Computed values

* atomic phosphorus on W(100), 1.2 P atoms/nm², most stable site: rev-vdW-DF2 P height above the topmost atoms of the clean surface 1.10 Å, shortest P–W distance 2.51 Å, AIM atomic charge q_P -0.93 e
* P_ad on NbSi2(10-12) (Si termination), 1.0 P atoms/nm², most stable site: rev-vdW-DF2 P height above the topmost atoms of the clean surface 0.78 Å, shortest P–Si distance 2.24 Å, shortest P–Nb distance 2.66 Å, AIM atomic charge q_P -1.00 e
* P at a subsurface interstitial site of Ru(10-10), 1.4 P atoms/nm², most stable site 2.15 to 4.3 Å deep: rev-vdW-DF2 (remark: metastable, as a structure with a displaced host atom lies over 1 eV lower) P height above the topmost atoms of the clean surface -3.49 Å, shortest P–Ru distance 2.10 Å, AIM atomic charge q_P 0.23 e